DFT results

r2SCAN+rVV10//rev-vdW-DF2 gives the reaction 3 MoI4(g) + 13 SiCl4(g) + 8 H2(g) → Mo3Si(s) + 12 SiCl3I(g) + 16 HCl(g) (remark: this method missed its lab check, putting depositions too far uphill) a ZPE-uncorrected reaction energy (electronic energies only) of 8.02 eV, a free energy change of the reaction at 200 °C, 1 bar of each gas of 4.59 eV, a free energy change of the reaction at 300 °C, 1 bar of each gas of 3.86 eV and a free energy change of the reaction at 400 °C, 1 bar of each gas of 3.15 eV.
rev-vdW-DF2 gives the reaction MoCp(CO)2(NO)(g) + 4 O2(g) → Mo(s) + 4 CO2(g) + 3 CO(g) + 5/2 H2(g) + 1/2 N2(g) (remark: this method missed its lab check, putting depositions too far uphill) a ZPE-uncorrected reaction energy (electronic energies only) of -14.15 eV, a free energy change of the reaction at 200 °C, 1 bar of each gas of -17.78 eV, a free energy change of the reaction at 300 °C, 1 bar of each gas of -18.42 eV and a free energy change of the reaction at 400 °C, 1 bar of each gas of -19.08 eV.
rev-vdW-DF2 predicts that the reaction RuCl2(CO)3(g) + 5/2 AlH(CH3)2(g) → RuAl(s) + 5/4 Al(CH3)2Cl(g) + 1/4 AlCl3(g) + 3 CO(g) + 5/2 CH4(g) (remark: this method missed its lab check, putting depositions too far uphill) has a ZPE-uncorrected reaction energy (electronic energies only) of -4.08 eV, a free energy change of the reaction at 200 °C, 1 bar of each gas of -5.77 eV, a free energy change of the reaction at 300 °C, 1 bar of each gas of -6.14 eV and a free energy change of the reaction at 400 °C, 1 bar of each gas of -6.50 eV.
RPBE//rev-vdW-DF2 gives the reaction Ir(C2H4)2Cp(g) + 9/16 N2H4(g) → Ir(s) + 7/8 CpH(g) + 7/4 C2H4(g) + 9/8 HCN(g) + 15/16 H2(g) (remark: this method missed its lab check, putting depositions too far uphill) a ZPE-uncorrected reaction energy (electronic energies only) of 0.71 eV, a free energy change of the reaction at 200 °C, 1 bar of each gas of -1.96 eV, a free energy change of the reaction at 300 °C, 1 bar of each gas of -2.43 eV and a free energy change of the reaction at 400 °C, 1 bar of each gas of -2.90 eV.
optB88-vdW//rev-vdW-DF2 predicts that the reaction CoCp(CO)2(g) + 5 NH3(g) → Co(s) + 5 HCN(g) + 2 CO(g) + 15/2 H2(g) (remark: this method missed its lab check, putting depositions too far uphill) has a ZPE-uncorrected reaction energy (electronic energies only) of 11.18 eV, a free energy change of the reaction at 200 °C, 1 bar of each gas of 3.82 eV, a free energy change of the reaction at 300 °C, 1 bar of each gas of 2.67 eV and a free energy change of the reaction at 400 °C, 1 bar of each gas of 1.50 eV.
r2SCAN+rVV10//rev-vdW-DF2 gives the reaction Ru(dmpd)2(g) + 3 HCHO(g) → Ru(s) + 2 CH3CCH(g) + 4 C2H2(g) + 3 CO(g) + 6 H2(g) (dmpd: 2,4-dimethylpentadienyl) (remark: this method missed its lab check, putting depositions too far uphill) a ZPE-uncorrected reaction energy (electronic energies only) of 16.01 eV, a free energy change of the reaction at 200 °C, 1 bar of each gas of 6.46 eV, a free energy change of the reaction at 300 °C, 1 bar of each gas of 4.81 eV and a free energy change of the reaction at 400 °C, 1 bar of each gas of 3.15 eV.
rev-vdW-DF2 predicts that the reaction 32/5 Ti5Si3(s) + TiCpCl3(g) → 24/5 Ti5Si4(s) + 3/2 TiCl2(s) + 5/2 TiH2(s) + 5 TiC(s) (remark: this method missed its lab check, putting depositions too far uphill) has a ZPE-uncorrected reaction energy (electronic energies only) of -9.52 eV, a free energy change of the reaction at 200 °C, 1 bar of each gas of -8.27 eV, a free energy change of the reaction at 300 °C, 1 bar of each gas of -7.92 eV and a free energy change of the reaction at 400 °C, 1 bar of each gas of -7.57 eV.
RPBE//rev-vdW-DF2 predicts that the reaction HfI4(g) + 2 SiH2I2(g) → HfSi2(s) + 2 H2(g) + 8 I(g) (remark: this method missed its lab check, putting depositions too far uphill) has a ZPE-uncorrected reaction energy (electronic energies only) of 14.10 eV, a free energy change of the reaction at 200 °C, 1 bar of each gas of 10.86 eV, a free energy change of the reaction at 300 °C, 1 bar of each gas of 10.18 eV and a free energy change of the reaction at 400 °C, 1 bar of each gas of 9.51 eV.
RPBE//rev-vdW-DF2 gives the reaction Pt(MeCp)(CH3)3(g) + CH3CH(CH3)OH(g) → Pt(s) + cyclo[C(CH2)CHCHCHCH](g) + CH3C(CH3)O(g) + 3 CH4(g) (remark: this method missed its lab check, putting depositions too far uphill) a ZPE-uncorrected reaction energy (electronic energies only) of -1.71 eV, a free energy change of the reaction at 200 °C, 1 bar of each gas of -3.87 eV, a free energy change of the reaction at 300 °C, 1 bar of each gas of -4.27 eV and a free energy change of the reaction at 400 °C, 1 bar of each gas of -4.66 eV.
r2SCAN+rVV10//rev-vdW-DF2 gives the reaction 5 MoCl5(g) + 37 SiHCl3(g) → Mo5Si3(s) + 34 SiCl4(g) + 37/2 H2(g) (remark: this method missed its lab check, putting depositions too far uphill) a ZPE-uncorrected reaction energy (electronic energies only) of -19.10 eV, a free energy change of the reaction at 200 °C, 1 bar of each gas of -21.80 eV, a free energy change of the reaction at 300 °C, 1 bar of each gas of -22.20 eV and a free energy change of the reaction at 400 °C, 1 bar of each gas of -22.62 eV.
RPBE//rev-vdW-DF2 gives the reaction Cu(hfac)(cod)(g) + 1/2 SiH(CH3)3(g) → Cu(s) + 1/2 Si(CH3)3(OC(CF3)(CHC(CF3)(O)))(g) + 1/2 Hhfac(g) + cod(g) (Hhfac: hexafluoroacetylacetone (enol), cod: 1,5-cyclooctadiene, hfac: hexafluoroacetylacetonate) (remark: this method missed its lab check, putting depositions too far uphill) a ZPE-uncorrected reaction energy (electronic energies only) of -0.37 eV, a free energy change of the reaction at 200 °C, 1 bar of each gas of -0.83 eV, a free energy change of the reaction at 300 °C, 1 bar of each gas of -0.93 eV and a free energy change of the reaction at 400 °C, 1 bar of each gas of -1.02 eV.
rev-vdW-DF2 gives the reaction WO2Cl2(g) + CH3OH(g) → W(s) + CO2(g) + 2 HCl(g) + H2O(g) (remark: this method missed its lab check, putting depositions too far uphill) a ZPE-uncorrected reaction energy (electronic energies only) of 1.59 eV, a free energy change of the reaction at 200 °C, 1 bar of each gas of 0.27 eV, a free energy change of the reaction at 300 °C, 1 bar of each gas of 0.03 eV and a free energy change of the reaction at 400 °C, 1 bar of each gas of -0.21 eV.
optB88-vdW//rev-vdW-DF2 gives the reaction NiCp(NO)(g) + 4 N2O(g) → Ni(s) + 5 CO(g) + 5/2 H2(g) + 9/2 N2(g) (remark: this method missed its lab check, putting depositions too far uphill) a ZPE-uncorrected reaction energy (electronic energies only) of -6.18 eV, a free energy change of the reaction at 200 °C, 1 bar of each gas of -12.10 eV, a free energy change of the reaction at 300 °C, 1 bar of each gas of -13.14 eV and a free energy change of the reaction at 400 °C, 1 bar of each gas of -14.19 eV.
optB88-vdW//rev-vdW-DF2 gives the reaction Sc(acac)3(g) + 1/2 Si2H6(g) → ScSi(s) + 9/4 CH3C(O)CHCCH2(g) + 15/4 CO(g) + 21/4 H2(g) (acac: acetylacetonate) (remark: this method missed its lab check, putting depositions too far uphill) a ZPE-uncorrected reaction energy (electronic energies only) of 14.63 eV, a free energy change of the reaction at 200 °C, 1 bar of each gas of 6.44 eV, a free energy change of the reaction at 300 °C, 1 bar of each gas of 5.01 eV and a free energy change of the reaction at 400 °C, 1 bar of each gas of 3.57 eV.
RPBE//rev-vdW-DF2 predicts that the reaction 7 Al(C2H5)3(g) + [NiCl2]2(g) → Ni2Al3(s) + 4 Al(C2H5)2Cl(g) + 13 C2H4(g) + 13/2 H2(g) (remark: this method missed its lab check, putting depositions too far uphill) has a ZPE-uncorrected reaction energy (electronic energies only) of 1.13 eV, a free energy change of the reaction at 200 °C, 1 bar of each gas of -9.74 eV, a free energy change of the reaction at 300 °C, 1 bar of each gas of -11.63 eV and a free energy change of the reaction at 400 °C, 1 bar of each gas of -13.51 eV.
RPBE//rev-vdW-DF2 gives the reaction Rh(EtCp)(CO)2(g) + 5/14 CH3CH(CH3)OH(g) → Rh(s) + 5/7 cyclo[C(CHCH3)CHCHCHCH](g) + 5/14 CH3C(CH2)OH(g) + 2 CH2CO(g) (remark: this method missed its lab check, putting depositions too far uphill) a ZPE-uncorrected reaction energy (electronic energies only) of 2.68 eV, a free energy change of the reaction at 200 °C, 1 bar of each gas of 1.11 eV, a free energy change of the reaction at 300 °C, 1 bar of each gas of 0.82 eV and a free energy change of the reaction at 400 °C, 1 bar of each gas of 0.54 eV.
optB88-vdW//rev-vdW-DF2 gives the reaction TiI4(g) + 3/2 Si3H8(g) → TiSi2(s) + SiI4(g) + 3 H2(g) + 3/2 SiH4(g) (remark: this method missed its lab check, putting depositions too far uphill) a ZPE-uncorrected reaction energy (electronic energies only) of 0.02 eV, a free energy change of the reaction at 200 °C, 1 bar of each gas of -1.31 eV, a free energy change of the reaction at 300 °C, 1 bar of each gas of -1.56 eV and a free energy change of the reaction at 400 °C, 1 bar of each gas of -1.80 eV.
RPBE//rev-vdW-DF2 predicts that the reaction Co(EtCp)2(g) + 2 SiH3N(CH3)2(g) → CoSi2(s) + 2 cyclo[C(CCH2)CHCHCHCH](g) + 2 CH3NCH2(g) + 7 H2(g) (remark: this method missed its lab check, putting depositions too far uphill) has a ZPE-uncorrected reaction energy (electronic energies only) of 6.24 eV, a free energy change of the reaction at 200 °C, 1 bar of each gas of 0.02 eV, a free energy change of the reaction at 300 °C, 1 bar of each gas of -1.01 eV and a free energy change of the reaction at 400 °C, 1 bar of each gas of -2.07 eV.
rev-vdW-DF2 predicts that the reaction Ni(CH2CHCH2)2(g) + AlI3(g) + 5/2 H2(g) → NiAl(s) + 2 CH3CHCH2(g) + 3 HI(g) (remark: this method missed its lab check, putting depositions too far uphill) has a ZPE-uncorrected reaction energy (electronic energies only) of -0.25 eV, a free energy change of the reaction at 200 °C, 1 bar of each gas of -0.71 eV, a free energy change of the reaction at 300 °C, 1 bar of each gas of -0.84 eV and a free energy change of the reaction at 400 °C, 1 bar of each gas of -0.95 eV.
r2SCAN+rVV10//rev-vdW-DF2 gives the reaction 3 HfCpCl3(g) + 11/2 (CH3)2NNH2(g) → Hf3N4(s) + 3 CpH(g) + 11/2 CH3NCH2(g) + 3/2 H2(g) + 1/2 N2(g) + 9 HCl(g) + 1/2 NH3(g) (remark: this method missed its lab check, putting depositions too far uphill) a ZPE-uncorrected reaction energy (electronic energies only) of 8.26 eV, a free energy change of the reaction at 200 °C, 1 bar of each gas of -1.22 eV, a free energy change of the reaction at 300 °C, 1 bar of each gas of -2.79 eV and a free energy change of the reaction at 400 °C, 1 bar of each gas of -4.37 eV.
r2SCAN+rVV10//rev-vdW-DF2 predicts that the reaction Mo(CO)6(g) + 4 Si2Cl6(g) → MoSi2(s) + 6 SiCl4(g) + 6 CO(g) (remark: this method missed its lab check, putting depositions too far uphill) has a ZPE-uncorrected reaction energy (electronic energies only) of 3.15 eV, a free energy change of the reaction at 200 °C, 1 bar of each gas of -1.62 eV, a free energy change of the reaction at 300 °C, 1 bar of each gas of -2.52 eV and a free energy change of the reaction at 400 °C, 1 bar of each gas of -3.39 eV.
r2SCAN+rVV10//rev-vdW-DF2 gives the reaction 15 NiSi2(s) + Ni(EtCp)2(g) → 16 NiSi(s) + 14 SiC(s) + 9 H2(g) (remark: this method missed its lab check, putting depositions too far uphill) a ZPE-uncorrected reaction energy (electronic energies only) of -8.69 eV, a free energy change of the reaction at 200 °C, 1 bar of each gas of -13.90 eV, a free energy change of the reaction at 300 °C, 1 bar of each gas of -14.57 eV and a free energy change of the reaction at 400 °C, 1 bar of each gas of -15.25 eV.
optB88-vdW//rev-vdW-DF2 predicts that the reaction Ni(iPr-amd)2(g) + 2 SiH4(g) → NiSi2(s) + 2 CH3CH(CH3)NCHCH3(g) + 2 CH3CN(g) + C2H2(g) + 6 H2(g) (iPr-amd: N,N'-diisopropylacetamidinate) (remark: this method missed its lab check, putting depositions too far uphill) has a ZPE-uncorrected reaction energy (electronic energies only) of 4.19 eV, a free energy change of the reaction at 200 °C, 1 bar of each gas of -2.32 eV, a free energy change of the reaction at 300 °C, 1 bar of each gas of -3.47 eV and a free energy change of the reaction at 400 °C, 1 bar of each gas of -4.63 eV.
RPBE//rev-vdW-DF2 gives the reaction Ni(Me-amd)2(g) + 11 AlH(CH3)2(g) → NiAl3(s) + 2 Al(Me-amd)(CH3)2(g) + 6 Al(CH3)3(g) + 11/2 H2(g) (Me-amd: N,N'-dimethylacetamidinate) (remark: this method missed its lab check, putting depositions too far uphill) a ZPE-uncorrected reaction energy (electronic energies only) of -9.75 eV, a free energy change of the reaction at 200 °C, 1 bar of each gas of -9.10 eV, a free energy change of the reaction at 300 °C, 1 bar of each gas of -9.04 eV and a free energy change of the reaction at 400 °C, 1 bar of each gas of -8.97 eV.